Simulation summary

W2AlInS8 [C2/m], C2/m order with 100% unlike pairs; GGA-PBEsol; total-energy difference E − E(ordered Cm) 1.417 meV per atom
orthorhombic Cu$_2$HgGeSe$_3$Te [Ama2, No. 40]; GGA-PBEsol; total-energy difference E − E(ordered Cm) 7.347 meV per atom
monoclinic Ge$_4$SeS$_3$ [Pm, No. 6], Pm order with 33% unlike pairs; PET-OMat-S (machine-learned potential) (remark: doubtful: it includes the strain energy of another functional's geometry); total-energy difference E − E(ordered Cm) 0.441 meV per atom
AgAlSeSO8 [C2/m], C2/m order with 0% unlike pairs; LDA (remark: doubtful: it includes the strain energy of another functional's geometry); total-energy difference E − E(ordered Cm) 4.141 meV per atom
K3NbO2SeS [Cmc21]; HSE; total-energy difference E − E(ordered Cm) 0.427 meV per atom
AlGa3TeSeS2 [P1], P1 order with 50% unlike pairs; HSE06+D3; total-energy difference E − E(ordered Cm) 12.58 meV per atom
monoclinic Ga$_4$SeS$_3$ [Pm, No. 6]; MACE-MPA-0+D3(BJ) (machine-learned potential); total-energy difference E − E(ordered Cm) -0.025 meV per atom
monoclinic Ga$_4$TeS$_3$ [Pm, No. 6], P1 order with 39% unlike pairs; N12 (remark: doubtful: it includes the strain energy of another functional's geometry); total-energy difference E − E(ordered Cm) 0.808 meV per atom
InAl4AsPSb3 [P1], P1 order with 80% unlike pairs; GGA-PBEsol; total-energy difference E − E(ordered Cm) -0.670 meV per atom
InGaAl2N3P [Ima2]; GGA-PBEsol; total-energy difference E − E(ordered Cm) 12.51 meV per atom
triclinic Li$_2$HgGeS$_3$Se [P1, No. 1], P1 order with 50% unlike pairs; revM06 (remark: doubtful: it includes the strain energy of another functional's geometry); total-energy difference E − E(ordered Cm) 7.838 meV per atom
monoclinic MgCu$_2$In$_2$S$_5$ [Cm, No. 8]; CAM-B3LYP (remark: doubtful: it includes the strain energy of another functional's geometry); total-energy difference E − E(ordered Cm) 68.74 meV per atom